InZnSiAs3 (Cm)
functional: r²SCAN+rVV10
formation energy per atom: -0.27 eV/atom

Zr5O2N (C2/c)
functional: r²SCAN, harmonic
min ω_opt(Γ) (r2SCAN, < 0 if imaginary): 122 cm^-1
highest Γ-point phonon frequency without LO-TO splitting (r2SCAN): 495 cm^-1
lowest cell-doubling phonon frequency (r2SCAN, negative if imaginary): 79 cm^-1
r²SCAN minimum phonon frequency (negative if imaginary, otherwise set to 0): 0 cm^-1
r²SCAN maximum phonon frequency ω_max: 499 cm^-1
⟨ω_ph⟩ (r2SCAN): 267 cm^-1

CuPr3Si3 (Imm2)
functional: GGA-PBEsol
formation energy per atom: -0.70 eV/atom

Mn2NiS4 (Fd-3m)
functional: r²SCAN
net spin moment: 0.86 μ_B/atom

VO5As (P2_1/c)
functional: r²SCAN, on the structure from r²SCAN
electronic contribution to the dielectric constant (r2SCAN): 4.18

HgAg2GeTe4(110) slab (I-4)
functional: r²SCAN
remark: on (110), next to Hg and Te
r2SCAN E_act for surface dissociation of H2 (gas-phase initial state): 0.976 eV
transition-state energy E_TS for dissociative adsorption of H2 (r²SCAN): 0.98 eV

Ca2Pt3O8 (C2/m)
functional: r²SCAN
net spin moment: 0.00 μ_B/atom

Ta4HfBa3O15 (Pc)
functional: r²SCAN
shear modulus G: 86 GPa
E-modulus: 219 GPa